Computed values

## VMo4SiB2 [I4/mcm]
DFT (r2SCAN) results
ρ: 8.24 g cm⁻³
signed distance to the hull of all other phases (positive above): -37 meV per atom
cohesive energy (E_coh): 6.10 eV/atom
DOS at the Fermi level: 0.54 per eV per atom

## K2Si2O5 [I213]
DFT (r2SCAN) results
calculated electronic band gap: 4.65 eV

## sodium perrhenate [I41/amd]
optB86b-vdW results
ρ: 4.87 g cm⁻³
measured: NaReO4 (I41/a): density = 5.39 g/cm³

## intermetallic CoNi5Ir [Cm]
DFT (r2SCAN) results
largest local moment: 2.06 Bohr magnetons
J_s: 0.97 T
spin polarization ratio at the Fermi energy (absolute value): 70 %
energy of the lowest non-ferromagnetic order relative to the ferromagnetic state: 43 meV per magnetic atom

## NaMo3O6 [P21/m]
r²SCAN+rVV10 results
incompressibility: 88 GPa

## MgCoGa2 [P21/c]
r²SCAN+rVV10 results
E_f: -0.22 eV/atom

## antifluorite potassium hexabromorhenate
DFT (r2SCAN) results
calculated electronic band gap: 1.64 eV

## Bi2CeO4Se [P4/mmm]
r²SCAN+rVV10 results
E_f: -2.09 eV/atom